Computed values

Task: estimate the r2SCAN with HSE06 band edges result for Pt incorporated on the Al sublattice in luzonite AlGa₃As₄ (P-43m) (chemically ordered alloy) (remark: spin-orbit coupling matters here, and is left out; less sure for a partly filled d or f shell; a lower state may be missing).
Answer: (+/0) CTL above the VBM 0.45 eV, (+/0) CTL below the CBM 1.22 eV, (0/-) CTL above the VBM 0.85 eV, (0/-) CTL below the CBM 0.82 eV, (-/2-) CTL above the VBM 1.30 eV and (-/2-) CTL below the CBM 0.37 eV

Q: What does HSE06 give for a C–C defect pair (C_O–C_O) in α-quartz silica (P3₂21) (global-minimum configuration found for each charge state) (remark: depends on the cell's size; not checked against measurements)?
A: The minimum principal component of the elastic dipole tensor for q = 0 (positive = expansive) is -12.2 eV, the median of the three elastic dipole tensor eigenvalues for the defect with charge 0 (positive when the crystal tends to expand) is -1.6 eV and the highest principal component of the elastic dipole tensor, P_max (charge state 0, positive for expansion of the host) is 1.1 eV.

Q: What does ωB97M-V//ωB97X-D3(BJ) give for an intermediate of the gas-phase ligand exchange Nb(N(CH3)2)5 + BH3 → NbH(N(CH3)2)4 + BH2N(CH3)2 (singlet state, after bond formation but before bond cleavage) (remark: not checked against measurements)?
A: The enthalpy at 298 K with respect to the infinitely separated reactants is -175.4 kJ mol⁻¹.

Q: What does HSE06 give for Ca,Ta-codoped polar orthorhombic Hf₀.₅Zr₀.₅O₂ (Pca2₁) with 3.12% Ca and 6.25% Ta on the cation sites (σ = 0, Zr₁₅Hf₁₄Ta₂CaO₆₄ SQS (one configuration), monodomain, direction 1 = longest axis, direction 3 = +P defined from the fluorite structure) (remark: not checked against measurements)?
A: The C44 is 92 GPa, the C55 is 85 GPa and the C66 is 126 GPa.

Task: estimate the harmonic transition-state theory on optB88-vdW//rev-vdW-DF2 result for CH₃NCCH₂* → CH₂CNCH₂* + H* on Al/Cu-terminated η2-CuAl(001) (axes b < c < a) (remark: the same calculation in rev-vdW-DF2 missed its lab check on barriers; the barrier may be too low, as DFT didn't follow the whole path).
Answer: log10(kf/s⁻¹) at 200 °C -2.0, log10(kf/s⁻¹) at 300 °C 0.6, log10(kf/s⁻¹) at 400 °C 2.4, 300 °C reverse rate constant per site at unit coverages, log10(k/s⁻¹) 4.6 and log10 of the probability of reaction per surface impingement from the gas at 300 °C 0.0

Task: estimate the ωB97M-V/SMD//B3LYP-D4 with 12 explicit outer waters plus a DLPNO-CCSD(T) correction found without them result for the aqueous equilibrium [Hf(OH)2(H2O)6]²⁺ + C2H6O2 ⇌ [Hf(C2H5O2)(OH)(H2O)6]²⁺ + H2O (ligand, in any protonation state: ethylene glycol) (remark: not checked against measurements, and ωB97M-V/SMD's mean absolute error on binding constants is 2.5 log units).
Answer: log K at 25 °C 1.0

Task: estimate the ωB97M-V/SMD//B3LYP-D4 result for hydrolytic Si–Cl bond cleavage by aqueous acid (H₃O⁺) in the Si(SiH₃)₃–Cl cluster model of halogen-etched Si (extra explicit waters: 2, etchant: 1 M, mechanism: associative) (remark: this method missed its lab check; probably too high, as the hydronium must stay beside the bond).
Answer: electronic energy of the entrance-channel complex relative to the separated-reactant asymptote -14.6 kJ mol⁻¹, relative electronic energy of the adduct intermediate (separated reactants set to zero) 12.4 kJ mol⁻¹ and electronic energy of the product complex relative to the isolated reactants 13.6 kJ mol⁻¹

Q: What does RPBE on rescaled r2SCAN geometries give for He migration by the interstitial mechanism in Mo3Al (Pm-3n) (remark: not checked against measurements)?
A: The classical energy barrier to three-dimensional migration (no ZPE) is 0.21 eV and the 3D diffusion barrier with r2SCAN zero-point correction is 0.20 eV.

Task: estimate the r2SCAN+rVV10//rev-vdW-DF2 result for the reaction SiI* → I* + Si* on Si/Ti-terminated Ti5Si3(0001) (remark: not checked against measurements; run without spin, with rev-vdW-DF2's change with spin added; the program warned about an electronic state).
Answer: reaction energy at infinite separation of the adsorbed species -1.51 eV

Q: What does r2SCAN give for anatase TiO₂ (I41/amd) with a 6.25% Ta fraction on the Ti sublattice (1.8×10²¹ cm⁻³) (periodic dopants in the neutral charge state, lattice vectors of the r2SCAN-relaxed undoped host, spin-orbit effects omitted) (remark: not checked against measurements)?
A: The Fermi energy EF above the conduction-band minimum (CBM) is 0.458 eV.

Q: What does r2SCAN give for a free-standing 1.17 nm thick (001) film of TaAs (tantalum arsenide) (I4₁md) (asymmetric slab of 8 atomic layers, ordered O adlayer (8.4 atoms/nm²) on the Ta-terminated top surface) (remark: not checked against measurements; for the clean film: magnetic here, unlike the bulk, perhaps spuriously)?
A: The E_ads per O atom (vs. ½ O₂, negative = exothermic, ZPE excluded) is -4.77 eV.

Task: estimate the RPBE result for BaF2 (Fm-3m) (fluorite-type structure, in shear on (001) along [100], other stresses relaxed) (remark: not checked against measurements; in r2SCAN an instability sets in before the peak).
Answer: engineering shear strain γ at the ideal shear strength 38.5 %